First-principles data

## a-InGaZnO$_4$, O atom (bonded to 2 In, 1 Ga and 1 Zn; 3.42 Å from the defect) at an O vacancy (charge 0; the missing O was bonded to 2 In and 1 Zn; nearest metals Zn at 1.7 Å, In at 1.8 Å, In at 2.2 Å, Zn at 2.7 Å and Zn at 3.1 Å)
r2SCAN meta-GGA results
remark: not checked against measurements; a learned potential made the glass; with the core hole its sign may differ
O 1s BE shift (initial state only) vs. mean O BE of the defect-free film: 0.17 eV
initial-state contribution to the O 1s binding energy shift, referenced to the same atom with no defect present: 0.06 eV